DFT results

r²SCAN+rVV10 predicts that Ba₂Ru (Fm-3m) has a magnetic moment of 0.00 μB per atom. PBE perturbation theory for the electronic part and Born charges, with r²SCAN-D4 force constants predicts that ATO-type SiGeO₄ containing 10 bridging CF₂ groups has a static permittivity of 4.21. r2SCAN meta-GGA predicts that Li3OI (Pm-3m) has a volume of 14.1 Å³ per atom. r2SCAN meta-GGA predicts that Ni3Ga4 (Ia-3d) has a density of 8.29 g/cm³, an energy above competing phases of 13 meV/atom, a cohesive energy of 4.02 eV/atom and a states at Fermi level of 0.39 per eV per atom. r²SCAN+rVV10 gives AgRhO₂ (P6₃/mmc) a density of 8.00 g/cm³, an energy above competing phases of 10 meV/atom and a cohesive energy of 4.41 eV/atom. r²SCAN+rVV10 predicts that Zr₂Bi (I4/mmm) has a density of 9.30 g/cm³, an energy above competing phases of 43 meV/atom, a cohesive energy of 5.24 eV/atom and a states at Fermi level of 0.55 per eV per atom. r2SCAN meta-GGA predicts that TcMn₃Sb₂ (P-4m2) has a density of 7.75 g/cm³, a cohesive energy of 3.67 eV/atom and a states at Fermi level of 0.597 per eV per atom. r2SCAN meta-GGA predicts that LuNiSi₃ (100) (Cmmm) (spin-restricted) has a work function of 4.44 eV. RPBE predicts that Th₂Ru₂Pb (201) (P4/mbm) has an adsorption energy of N by RPBE of -0.50 eV. r²SCAN+rVV10 predicts that titanium nitride fluoride (P4/nmm) has a volume of 11.4 Å³ per atom. HSE06 hybrid DFT gives NaAlS2 (P63mc) a calculated least direct gap of 1.55 eV. a learned potential, which relaxed it where DFT didn't gives TiMo₄B₂Sb (I4/mcm) a volume, as a learned potential alone relaxes it of 13.60 Å³ per atom, a formation energy, as a learned potential alone relaxes it of -0.282 eV per atom and an energy above rivals, as a learned potential alone relaxes it of 130 meV per atom. r2SCAN meta-GGA predicts that Ra₂ScRh₃ (001) (Immm) has a work function of 1.93 eV. r²SCAN+rVV10 gives SrLuInO4 (Pnma) a density of 7.80 g/cm³, an energy above competing phases of 3 meV/atom and a cohesive energy of 5.94 eV/atom. r2SCAN meta-GGA predicts that Pb₂OF₂ (P4₂/nmc) has a calculated band gap of 3.30 eV. r2SCAN meta-GGA predicts that Nb₃Sb₄Te₃ (211) (Im-3m) has a surface energy of 0.79 J/m².